anatase-type iridium dioxide, (110) surface plane, 6.8 Å thick layer | DFT-LDA (remark: doubtful: it includes the strain energy of another functional's geometry) | surface energy 2.08 J/m²